Computed values

W3ZrS7Te (space group P3m1, trigonal), under 1 GPa
functional: r2SCAN+D3(BJ)
volume: 19.4 Å³ per atom